First-principles data

At the r²SCAN+rVV10 level, an N atom (in C2H8NSi; bonded to 2 C and Si) of reacted SiH3(NMe2) (split into C2H8NSi (on O) and H (on Si)) on dried amorphous SiO2 surface with strained, exposed Si and a free OH density of 1.4 nm⁻² (areal coverage of 0.69 per square nanometer) (remark: one small patch, and a learned potential made the glass; the surface is metastable, as it has a lower form; other products may be lower) shows a shortest N–C bond length of 1.45 Å, a maximum N–C bond length of 1.46 Å, an interatomic distance between bonded N and Si atoms of 1.71 Å and a vertical distance above the highest heavy atom of the adsorbate-free surface of 0.8 Å.